Computed values

MACE-MPA-0 (machine-learned potential) run on epsilon-Ti2N (P42/mnm), +2.4% biaxial strain in the (001) plane finished: elastic strain energy = 15.53 meV per atom, average of the two in-plane principal stresses (tension taken as positive) = 7.997 GPa
Stillinger-Weber (force field) run on zinc blende CdS (F-43m), +3.6% strain applied along the [111] axis finished: elastic strain energy = 10.89 meV per atom, tension-positive uniaxial stress = 3.897 GPa